{"compound": "trigonal Ca2PdAu3Cd2", "space_group": "P3m1", "method": "LAK", "remark": "doubtful: it includes the strain energy of another functional's geometry", "ΔHf [eV atom⁻¹]": -0.6}
{"compound": "orthorhombic Hf2RuPdP2", "space_group": "Ama2", "method": "r2SCANh", "remark": "doubtful: it includes the strain energy of another functional's geometry", "ΔE relative to the I-42d configuration [meV per atom]": 5.736}